Simulation summary

| Formula | Space group | Case | Method | Cubic-to-harmonic force ratio in percent at classical thermal displacements | Four-phonon percentage of the total scattering rate of heat-carrying phonons | Percent of lattice heat conduction due to interband phonon tunneling |
|---|---|---|---|---|---|---|
| orthorhombic HfMgN2 | Pnma | calculated at 600 K | r²SCAN | 19 | 6 | 4 |
| orthorhombic KP4N7 | Pnma | calculated at 300 K | r²SCAN | 12 | 11 | 6 |